Calculated properties

DD-PBE0 on HSE06 geometries predicts that Ca at an interstitial site in diamond cubic silicon (charge +1, spin 1/2, about C3v symmetry, nucleus: Si with 4 Si at 2.36 Å, 7.07 Å from the atom with the most spin, mean of 3 alike) (remark: probably depends on the cell's size) has a net spin on the atom (in its Voronoi cell) of 0.002 electrons.
RPBE + defect scattering theory predicts that a Hf antisite on the Si site in hafnium disilicide (HfSi2) in Cmcm (Si site, Wyckoff 4c, nearest neighbor Si, dNN = 2.58 Å) (remark: not checked against measurements) has a residual resistivity in the dilute limit (averaged over directions) of 85.4 μΩ cm per at.%.
r2SCAN on r2SCAN+rVV10 geometries predicts that the adsorbed product of the step O-Sn(NMe2)3* + O3 → O-Sn(NMe2)2(NMeCH2-OOOH)* (earlier: Sn(NMe2)4 binds at O-H and loses NMe2 as HNMe2) on (101) surface of α-cristobalite SiO2 with a single-silanol density of 4.9 nm⁻² (at a coverage of 0.61/nm²) (remark: the product may have lower forms) has a shift of the vacuum level by the adsorbate (relative to the adsorbate-free surface) of -1.02 eV.
HSE06-D3(BJ)//r2SCAN+rVV10 gives the reaction O-H* + Ir(acac)3 → O-Ir(acac)2* + Hacac (first ligand exchange) on hydroxylated monoclinic HfO2(-111), with 2.3 terminal OH and 2.3 bridging OH per nm² (1.31 nm² cell) (remark: not checked against measurements; a structure isn't fully relaxed) a reaction energy (from the separated reactants to the separated products) of 0.61 eV, a reaction energy (from the separated reactants to the separated products, at the best site found) of -1.40 eV and a reaction energy (from the separated reactants to the adsorbed products, before desorption) of -1.31 eV.
r2SCAN gives an O atom (bonded to 2 In and 2 Zn; 3.80 Å from the defect) at interstitial H (charge +1; as a hydroxyl; nearest metals Ga at 2.3 Å, Zn at 2.6 Å, In at 2.8 Å, In at 2.9 Å and In at 3.0 Å) in InGaZnO4 in the amorphous state (remark: such values missed their lab check; a learned potential made the glass; includes a lasting rearrangement of the glass) a quadrupole coupling C_Q of ¹⁷O of -3.24 MHz and a field-gradient asymmetry η of 0.24.
LDA on r2SCAN+rVV10 geometries gives an isolated slab with 5 metal-atom layers built from bulk P21/c Hf0.5Zr0.5O2 in the (111) orientation (Hf planes alternating with Zr planes, H2O coverage: 1 per 49 Å² cell on each face) (remark: not checked against measurements; sensitive to the arrangement of H) a magnitude of the difference between its faces' vacuum levels of 0.03 eV.
HSE06 on r2SCAN+rVV10 geometries predicts that tetragonal (P42/nmc) Hf0.5Zr0.5O2:Y with Y at a cation-site fraction of 6.25% and compensating V_O at an O-site fraction of 1.56% (in-plane cell vectors of the polar phase's (111) plane scaled by 0% biaxial strain, own orientation of lowest energy, one special quasi-random Hf15Zr15Y2O63 cell) (remark: not checked against measurements) has a calculated band gap (counting any defect levels) of 5.8 eV.
HSE06 predicts that Fe at an interstitial site in β-silicon nitride (net magnetization 3 μB (q = +1), 2 μB (q = 0)) (remark: such barriers missed their lab check, and real ones can be far lower) has a classical capture barrier from the configuration-coordinate curves (electron capture at charge +1) of 0.17 eV and a Marcus capture barrier (electron capture at charge +1) of 0.14 eV.
RPBE on r2SCAN+rVV10 geometries predicts that one Zr atom on free-standing monolayer h-BN with a single N vacancy (remark: the same calculation in r2SCAN+rVV10 missed its lab check) has an energy relative to the free atom (at the transition state for passing through) of -0.31 eV and an energy relative to an adatom on the pristine sheet (at the transition state for passing through) of 0.15 eV.
B2GP-PLYP-D3(BJ)//ωB97X-D3(BJ) predicts that Br-atom loss on electron ionization of gaseous SnFBr (products: SnF⁺ + Br + 2 e⁻) (remark: not checked against measurements) has a thermochemical threshold energy at 0 K of 10.70 eV.
ωB97M-V/C-PCM//B3LYP-D4 gives the aqueous oxidation of the Si-Si bond of SiH2(SiH3)-SiH3 (a cluster model of silicon) by H2O2 with F⁻ (3 more explicit waters, c(etchant) = 1 mol/L, etchant preassembled, oxidation in multiple steps) (remark: this method missed its lab check) a Gibbs energy of the reactant complex relative to the separated reactants (25 °C) of 32.0 kJ/mol, a Gibbs energy of the first transition state relative to the separated reactants (Si-O forms and 2 H transfers, 25 °C) of 74.9 kJ/mol, a Gibbs energy of the intermediate relative to the separated reactants (with the bond whole, 25 °C) of 71.7 kJ/mol, a Gibbs energy of the second transition state relative to the separated reactants (Si-O forms, Si-Si breaks, O-O breaks and 4 H transfers, 25 °C) of 98.5 kJ/mol and a Gibbs energy of the product complex relative to the separated reactants (25 °C) of -480.5 kJ/mol.
DD-RSH-CAM predicts that a Ni atom occupying a Cu lattice site in cuprite copper(I) oxide (remark: this charge state isn't settled) has a distance from the Ni atom to its nearest neighbour, O (charge +1) of 1.87 Å, a displacement of the Ni atom from the lattice site (charge +1) of 0.00 Å, a distance from the Ni atom to its nearest neighbour, O (charge 0) of 1.88 Å and a displacement of the Ni atom from the lattice site (charge 0) of 0.00 Å.
r2SCAN gives 1/2[1-10](111) slip in aluminum nitride (AlN) in F-43m (glide-type plane, not shuffle) (remark: not checked against measurements) a unstable stacking fault energy (relaxed only along the normal) of 8669 mJ/m², a fraction of the slip at the energy's maximum (relaxed only along the normal) of 0.5 and a greatest restoring stress (relaxed only along the normal) of 100.96 GPa.
optB88-vdW//rev-vdW-DF2 predicts that Mo(CH3NCH2)(N(CH3)2)3 adsorbed on Si-terminated Mo5Si3(110) (remark: the same calculation in rev-vdW-DF2 missed its lab check) has a formation energy (against Mo(s), CH4(g), NH3(g) and H2(g)) of 6.48 eV.
rev-vdW-DF2 gives NH2NH on O/Mo(110) at an O precoverage of 8.0 atoms/nm² (slab cell with a surface area of 1.12 nm²) a net Bader charge on the adsorbate of -0.35 e, a work function change on adsorption of -0.83 eV and a highest harmonic wavenumber of the adsorbate of 3347 cm-1.
HSE06 gives a Si antisite on the Hf site in hafnium silicate (HfSiO4) in I4_1/amd (charge -1, spin 1/2, about C1 symmetry, nucleus: O with 2 Si at 1.66 to 1.74 Å and 1 Hf at 2.29 Å, 1.74 Å from the atom with the most spin) an isotropic ¹⁷O hyperfine coupling a of -66.5 MHz, an axial ¹⁷O hyperfine coupling b (A∥ = a + 2b) of -7.80 MHz, a quadrupole coupling eQVzz/h of ¹⁷O of -5.01 MHz, a field-gradient asymmetry η of 0.68, a net spin on the atom (in its Voronoi cell) of 0.048 electrons and a net s spin on the atom (in its PAW sphere) of 0.007 electrons.